cubic Rb2ScReO6 in Fm-3m | HSE | calculated smallest direct band-gap energy Eg,dir: 2.69 eV